First-principles data

- ordered Sc0.5In0.5N in P-1, neutral missing scandium atom (VSc) (site 2 of 2), 24-site supercell: HSE06 hybrid DFT computed widest gap in the density of states around EF 1.566 eV, computed electronic gap between occupied and empty levels 0.000 eV, total spin moment per cell 2.999 Bohr magnetons, max. atomic spin moment ms 0.350 Bohr magnetons